Simulation summary

crystal	space group	functional	ΔH_f [eV per atom]
C4LaMo4	I4/m	r2SCAN	-0.2